{"formula": "bare Rh(111)", "case": "surface Rh atom (bonded to 9 Rh, and to Ga of the adsorbate; level with the adsorbate-free surface's top heavy atom; one of 2 alike) beside reacted GaEt3 (split into C2H5Ga (on Rh) and 2 × C2H5 (on Rh)), coverage 1.01 per nm²", "xc": "r2SCAN+rVV10", "remark": "other products may be lower", "minimum Rh–Rh bond length [angstrom]": 2.63, "maximum Rh–Rh bond length [angstrom]": 2.78, "length of the Rh-Ga bond to the adsorbed species [angstrom]": 2.41}